Simulation summary

Task: estimate the PBEsol result for RbBrF2 in No. 166.
Answer: calculated minimum direct band gap 2.912 eV

Task: estimate the r2SCAN+rVV10 result for TiSiC2 in No. 25.
Answer: electronic density of states near the Fermi level (within about 0.2 eV) 0.343 states/eV per atom

Task: estimate the r²SCAN result for GaCo3Fe2 in No. 164 (+3% biaxial strain in the (0001) plane, other dimensions held).
Answer: electronic density of states near the Fermi level (within about 0.4 eV) 0.360 states/eV per atom, spin polarization around the Fermi energy -8.91 % and largest atomic spin magnetic moment 3.010 Bohr magnetons

Task: estimate the HSE06 result for LuSiO in No. 166 (+3.38% shear strain between [11-20] and [1-100]).
Answer: ⟨dNN⟩ 2.254 Å, minimum first-shell coordination distance d_min of O 2.206 Å and largest O–ligand distance in the first coordination shell 2.260 Å